Calculated properties

DFT-LDA run on Al2In2PSb3 (Pmm2, #25) finished: reciprocal of the direction-averaged inverse hole effective mass = 0.107 m_0
SCAN run on Zr2HfSSe5 (Cm, #8) finished: reciprocal of the direction-averaged inverse hole effective mass = 0.300 m_0
r2SCAN meta-GGA run on Ti3Pt3Ge2Pb (I-4m2) finished: reciprocal of the direction-averaged inverse hole effective mass = 0.588 m_0
AM05 run on Mg3Zn4S7 (R3m) finished: reciprocal of the direction-averaged inverse hole effective mass = 0.577 m_0
mBEEF run on Ba2SbBr (R-3m, #166) (remark: doubtful) finished: reciprocal of the direction-averaged inverse hole effective mass = 0.931 m_0
r2SCAN meta-GGA run on InAl3BiAs3 (Pm) finished: reciprocal of the direction-averaged inverse hole effective mass = 0.175 m_0
r2SCAN meta-GGA run on BaCaPt2O6 (Amm2) finished: reciprocal of the direction-averaged inverse hole effective mass = 2.163 m_0, frequency of the highest optical mode at Γ in the computed cell = 672.7 cm^-1, mixing enthalpy with respect to Cmcm CaPtO3 and Cmcm BaPtO3 = 33.14 meV/atom
DFT-LDA run on TeAsCl (P63mc, #186) finished: reciprocal of the direction-averaged inverse hole effective mass = 0.804 m_0
GGA-PBEsol run on BaTiWO6 (P312) finished: reciprocal of the direction-averaged inverse hole effective mass = 1.048 m_0, modulus of rigidity (Hill average) = 36.30 GPa, VRH-averaged elastic modulus E = 96.78 GPa, elastic stiffness coefficient c11 = 210.3 GPa, elastic stiffness coefficient c12 = 112.4 GPa
WC run on SnCaSr2Te2Se2 (P2/m, #10) finished: reciprocal of the direction-averaged inverse hole effective mass = 0.689 m_0, mixing enthalpy with respect to P2/m Sr2CaSnTe4 and P2/m Sr2CaSnSe4 = 46.25 meV/atom
r²SCAN+D3(BJ)-ATM run on InSeO3F (P21/m) finished: reciprocal of the direction-averaged inverse hole effective mass = 1.477 m_0
mBJ run on magnesium cadmium oxide Mg3CdO4 (C2/m, #12) finished: reciprocal of the direction-averaged inverse hole effective mass = 1.411 m_0
MS0 run on Zn5CdS4Se2 (P3m1, #156) (remark: doubtful: the cell isn't fully relaxed) finished: reciprocal of the direction-averaged inverse hole effective mass = 0.408 m_0
SCAN+rVV10 run on Be2Si2BiSb3 (C2) finished: reciprocal of the direction-averaged inverse hole effective mass = 0.175 m_0, mixing enthalpy with respect to I-42d BeSiSb2 and I-42d BeSiBi2 = 1.249 meV/atom
r2SCAN meta-GGA run on Cu2GeSSe2 (Cmc21) (remark: doubtful) finished: reciprocal of the direction-averaged inverse hole effective mass = 1.014 m_0
N12 run on Ba2H2Br3Cl (Pm, #6) finished: reciprocal of the direction-averaged inverse hole effective mass = 1.169 m_0, frequency of the highest optical mode at Γ in the computed cell = 4407 cm^-1, mixing enthalpy with respect to P2/m BaHBr2 and P2/m BaHCl2 = 6.980 meV/atom
r²SCAN+D4 run on Cu2O3 (Fdd2) (remark: doubtful) finished: reciprocal of the direction-averaged inverse hole effective mass = 6.922 m_0
GGA-PBEsol run on yttrium gallium aluminum antimonide Y2Ga2AlSb5 (R3m, #160) finished: reciprocal of the direction-averaged inverse hole effective mass = 0.206 m_0
GGA-PBEsol run on Mg4SbAs7 (P1, #1) (remark: doubtful) finished: reciprocal of the direction-averaged inverse hole effective mass = 0.562 m_0
DFT-LDA run on SbGa3Se4Te2 (Cm, #8) (remark: doubtful) finished: reciprocal of the direction-averaged inverse hole effective mass = 0.522 m_0
BLYP run on yttrium aluminum antimonide Y3AlSb4 (R3m, #160) finished: reciprocal of the direction-averaged inverse hole effective mass = 0.237 m_0
GGA-PBEsol run on titanium tin oxide Ti2SnO6 (Ima2, #46) (remark: doubtful) finished: reciprocal of the direction-averaged inverse hole effective mass = 4.745 m_0
r2SCAN meta-GGA run on HgSbOSe (C2, #5) finished: reciprocal of the direction-averaged inverse hole effective mass = 0.734 m_0
MVS run on Al2Ga2P3Sb (Amm2, #38) finished: reciprocal of the direction-averaged inverse hole effective mass = 0.257 m_0